DFT results

When Rh3Ru [Pmmm] is calculated with optB86b-vdW, the formation energy is 0.01 eV atom⁻¹. We ran MACE-MPA-0 (machine-learned potential) on Ag2AsGaO4 [P-3m1] and found that its formation energy is -0.99 eV atom⁻¹.